Simulation summary

PBEsol+DMFT predicts that Nb2Se3Te [P-6m2] has a largest lasting moment of a d shell in the paramagnet of 0.302 μB, a largest instantaneous moment of a d shell of 1.754 μB and a mass enhancement of the quasiparticles of 1.186.